Calculated properties

formula	space group	theory	result
LuMoN3	Ama2	DD-r2SCANH	calculated smallest direct gap 2.470 eV; median energy of optical excitations 6.058 eV
TlCu2BiCl6 (thallium copper bismuth chloride)	R-3, rhombohedral	hybrid DFT (HSE06)	calculated smallest direct gap 3.424 eV